| formula | symmetry | theory | theoretical maximum bandgap in the neighbourhood of the Fermi energy [eV] | theoretical electronic gap between occupied and empty levels [eV] |
|---|---|---|---|---|
| sodium orthovanadate (Na3VO4) | #121 | r2SCAN | 4.327 | 4.327 |